First-principles data

ωB97X-D3(BJ) gives the reactant complex of the gas-phase protolysis RuCl2(CO)3 + N2H4 → Ru(NH2NH)Cl(CO)3 + HCl (singlet) a Ru–Cl distance (bond broken in the reaction) of 2.39 Å, a MBO(Ru–Cl) for the bond broken during the reaction of 0.82, a H–N distance (bond broken in the reaction) of 1.02 Å, a MBO(H–N) for the bond broken during the reaction of 0.97, a Ru-N internuclear distance for the bond formed in going from reactants to products of 2.15 Å and a Ru-N MBO (bond formed on reaction) of 0.51.
ωB97X-V gives the initial complex formed between Ru(CO)3 and SiHCl3 in the gas phase before the oxidative-addition step that yields RuH(SiCl3)(CO)3 (calculated as a singlet) a ruthenium–chlorine interatomic distance (shorter additional reactant–reactant bond) of 2.56 Å, a MBO(Ru–Cl) for the shorter additional inter-reactant bond of 0.29, a Ru–Cl bond length for the longer additional bond between the two reactants of 2.94 Å, a Ru-Cl Mayer bond index for the longer of the additional bonds between the reactant fragments of 0.13 and a Hirshfeld fragment charge (first reactant) of -0.19 e.